Q: What does r2SCAN+rVV10 give for KBr3 (space group Pnma)?
A: The magnetic moment per atom is 0.00 μ_B/atom.